Calculated properties

crystal, symmetry, functional, bulk modulus [GPa]
HgMgSe2, Cm, r²SCAN+rVV10, 49
CoCaP4O12, C2/c, r²SCAN+U, 53
CoCsC4O4, I-4, r2SCAN, 11
FeVCl6, C2/c, r²SCAN+U+rVV10, 19
W2NdKO8, C2/m, r2SCAN, 99
AlInLa4, C2/m, r2SCAN, 37
Zr2Zn2InAl, P-6m2, r2SCAN, 110
Au3Ga2Bi2, C2/m, r2SCAN, 58
AgYF4, P4/mmm, r2SCAN, 88
Ga3AgLa3, C2/m, r2SCAN, 54
NbCu2AgSe4, P-42m, r²SCAN+rVV10, 35
Sc2Rh3In2, R-3m, r2SCAN, 127